DFT results

crystal; system; method; shortest bond from adsorbate Ta to surface F [Å]; shortest hydrogen bond (N-H···Cl, from the surface's H to the acceptor) [Å]; largest change in Ta-Cl bond length on adsorption [Å]
TaCl₅ on β-Si₃N₄(0001) (6.0 F/nm², 6.0 NH/nm²); coverage 0.67 per nm², intact; r2SCAN+rVV10; 2.39; 2.49; 0.069